First-principles data

With RPBE//rev-vdW-DF2, we obtain for the reaction Ti(CH3CH(CH3)OH)(CH3CH(CH3)O)3N* → Ti(CH3CH(CH3)O)3N* + CH3CH(CH3)OH* on N/Ti-terminated TiN(100) (remark: this method puts whole depositions too far uphill) a reaction energy relative to isolated adsorbed species, without coadsorbate interactions of -0.15 eV.
With RPBE, we obtain for an isolated Al adatom on Ru(0001) (remark: the same calculation in r2SCAN+rVV10 missed its lab check on barriers) a minimum activation energy for surface diffusion by hopping of 0.170 eV.